Simulation summary

rhombohedral LiSr₃TaO₆ [No. 167] by r²SCAN → Fröhlich coupling constant α_h 5.9, electron polaron coupling constant α 3.5
cubic Ba₂PdZrO₆ [No. 225], for T = 600 K by r²SCAN → phonon thermal conductivity 4.3 W/(m K), phonon thermal conductivity of the isotopically pure crystal 4.3 W/(m K), κ_lat (grain size 100 nm) 3.3 W/(m K), thermal diffusivity α (lattice only) 1.5 mm²/s, ρc_v 2.84 MJ/(m³ K), heat-capacity-weighted anharmonic linewidth-to-frequency ratio in percent 3.8
tetragonal Al₂TeS₂ [No. 109] by r2SCAN+rVV10 and r2SCAN → maximum longitudinal piezoelectric coefficient e_33* 0.12 C/m2, largest longitudinal piezoelectric modulus d 3.4 pC/N, max. shear d coefficient 5.4 pC/N, hydrostatic charge coefficient d_h (absolute value) 1.4 pC/N, highest longitudinal piezoelectric coefficient g 56.8 mV m/N, (k_t²)_max 0.4 %
trigonal Ac₂GeCl₂ [No. 164] by r2SCAN+rVV10 → phonon cutoff frequency 203 cm^-1, phonon band centre 121 cm^-1, Θ_D from the first moment of the phonon DOS 233 K, widest gap in the phonon density of states 0 cm^-1, phonon zero-point energy E_ZP 22.6 meV/atom, isochoric specific heat capacity (298 K) 0.202 J/g·K
tetragonal La₂AgCuO₂Te₂ [No. 115] by r²SCAN → optical permittivity ε_opt 7.68, phonon contribution to the static permittivity 13.3, index of refraction (n) 2.77, optical birefringence 0.120, below-bandgap Fresnel reflectance 0.221, α_e 28.3 Å³ per formula unit
monoclinic Mg₂Si₂AsP₃ [No. 5], for T = 600 K by r²SCAN → phonon frequency below which 50% of the heat is carried 59 cm^-1, phonon frequency below which 90% of the heat is carried 160 cm^-1
LaSe2 [P21/c], at 600 K by r2SCAN+rVV10 → phonon thermal conductivity 1.3 W/(m K), phonon thermal conductivity of the isotopically pure crystal 1.3 W/(m K), κ_lat (grain size 100 nm) 1.1 W/(m K), thermal diffusivity α (lattice only) 0.85 mm²/s, ρc_v 1.58 MJ/(m³ K), heat-capacity-weighted anharmonic linewidth-to-frequency ratio in percent 3.1
monoclinic Pr₂Te₄O₁₁ [No. 15], for T = 600 K by r²SCAN → phonon thermal conductivity along the a axis 1.6 W/(m K), κ_ph ∥ b 1.2 W/(m K), κ_L along c 1.2 W/(m K)
orthorhombic dysprosium manganite [No. 62] by r2SCAN+U → one-dimensional rms displacement of Dy atoms at 298 K 0.066 Å, one-dimensional rms displacement of Mn atoms at 298 K 0.062 Å, one-dimensional rms displacement of O atoms at 298 K 0.075 Å
Cd3ZnO4 [Cmmm] by r²SCAN (remark: has imaginary modes; may be too low, without LO-TO splitting) → phonon cutoff frequency 520 cm^-1
monoclinic ZnMnTi(PO₄)₃ [No. 9] by r2SCAN+U → phonon cutoff frequency 1262 cm^-1, highest Γ-point LO phonon wavenumber 1262 cm^-1, phonon band centre 486 cm^-1, Θ_D from the first moment of the phonon DOS 932 K, widest gap in the phonon density of states 217 cm^-1, phonon zero-point energy E_ZP 90.4 meV/atom
soddyite (U₂SiO₈·2H₂O) by r²SCAN (remark: without LO-TO splitting) → top zone-centre optical mode 3654 cm^-1